[r2SCAN+rVV10 with HSE06 band edges] P63/m Si3N4(10-10) on F-43m BAs(110): VBO (Si3N4 − BAs) = -1.16 eV, CBO (Si3N4 − BAs) = 2.88 eV
[r2SCAN+rVV10 with HSE06 band edges] P42/mnm ZnF2(100) on a P21 Te2O5(001) substrate, lattice match 3: VBO (ZnF2 − Te2O5) = -1.57 eV, CBO (ZnF2 − Te2O5) = 1.25 eV